Calculated properties

Within r2SCAN meta-GGA, the (001) surface of FeAl (P4/mmm) is found to have an E_surf of 2.54 J/m2.

A (012)-oriented surface of AlGeY2 (P21/m) was studied in r2SCAN meta-GGA, where its E_surf equals 1.13 J/m2.

The (10-1) surface of Mg4TiTaN6 (C2) was studied in r2SCAN meta-GGA, where its E_surf equals 0.91 J/m2.

Within r2SCAN meta-GGA, the (10-12) surface of CaRu2O6 (P-31m) is found to have an E_surf of 0.95 J/m2.

Within r2SCAN meta-GGA, the (243) surface of In14AlSb3As12 (P1) is found to have an E_surf of 0.55 J/m2.

Within r²SCAN+rVV10, a (02-21)-oriented surface of PdTe3 (P-3m1) is found to have an E_surf of 0.47 J/m2.

Within r2SCAN meta-GGA, a (0001)-oriented surface of CdGaMgPt (P-3m1) is found to have an E_surf of 0.98 J/m2.

A (321)-oriented surface of HfW7 (Im-3m) was studied in r2SCAN meta-GGA, where its E_surf equals 3.53 J/m2.

The (110) surface of BaBeTe2 (I-42d) was studied in r²SCAN+rVV10, where its E_surf equals 0.37 J/m2.

A (130)-oriented surface of Ni5Sb5Ti4 (I-4) (spin-restricted) was studied in r2SCAN meta-GGA, where its E_surf equals 1.66 J/m2.

The (11-1) surface of Na3AlO3 (C2/m) was studied in r2SCAN meta-GGA, where its E_surf equals 0.59 J/m2.

The (0001) surface of ZrNbFe3Rh (R3m) was studied in r2SCAN meta-GGA, where its E_surf equals 2.43 J/m2.

Within r2SCAN meta-GGA, the (100) surface of Cu2HgSnSeS3 (Cm) is found to have an E_surf of 0.42 J/m2.

A (110)-oriented surface of CaHf2MgO6 (P42/nmc) was studied in r2SCAN meta-GGA, where its E_surf equals 1.57 J/m2.

A (320)-oriented surface of In4Pt2Sc5 (Pbam) was studied in r2SCAN meta-GGA, where its E_surf equals 1.43 J/m2.

Within r2SCAN meta-GGA, a (0001)-oriented surface of Br2HSc (P63/mmc) is found to have an E_surf of 0.03 J/m2.

Within r²SCAN+rVV10, a (01-12)-oriented surface of Bi4SSe4Te (R-3m) (remark: perhaps lowered by a distortion) is found to have an E_surf of 0.46 J/m2.

Within DFT (PBEsol), a (0001)-oriented surface of Cs3S16Sc8Th3 (R-3m) is found to have an E_surf of 0.29 J/m2.

Within r2SCAN meta-GGA, a (102)-oriented surface of CMo2 (Pbcn) is found to have an E_surf of 2.74 J/m2.

Within r2SCAN meta-GGA, the (001) surface of T-YTaO4 (I41/a) is found to have an E_surf of 1.04 J/m2.

A (11-22)-oriented surface of OTi3 (P-31c) was studied in r²SCAN+rVV10, where its E_surf equals 2.20 J/m2.

Within r²SCAN+U+rVV10, a (103)-oriented surface of CuH4MgO4 (P21/c) (remark: perhaps lowered by a distortion) is found to have an E_surf of 0.47 J/m2.

Within r2SCAN meta-GGA, a (010)-oriented surface of Cu2HgS3SiTe (Cm) is found to have an E_surf of 0.39 J/m2.

The (01-15) surface of Zr2VRe3 (R-3m) was studied in r2SCAN meta-GGA, where its E_surf equals 3.00 J/m2.

Within r2SCAN meta-GGA, a (210)-oriented surface of Ba2HfO6Sn (Fm-3m) is found to have an E_surf of 1.50 J/m2.

Within r2SCAN meta-GGA, a (31-1)-oriented surface of Cu4Hf3Sn4 (Cm) is found to have an E_surf of 1.43 J/m2.

Within DFT (PBEsol), a (210)-oriented surface of Ba2IrO6Ta (Fm-3m) is found to have an E_surf of 1.41 J/m2.

Within r2SCAN meta-GGA, a (001)-oriented surface of AgBi2O10TaTe2 (P-1) is found to have an E_surf of 0.21 J/m2.

Within DFT (PBEsol), a (20-23)-oriented surface of CuSbSc (P63mc) is found to have an E_surf of 1.28 J/m2.

A (01-12)-oriented surface of B2GeO6Zn (R-3) was studied in r2SCAN meta-GGA, where its E_surf equals 1.02 J/m2.

Within r2SCAN meta-GGA, a (311)-oriented surface of Mo8N18Ta3 (Amm2) is found to have an E_surf of 2.15 J/m2.

A (21-30)-oriented surface of BN (P63mc) was studied in r²SCAN+D4, where its E_surf equals 2.90 J/m2.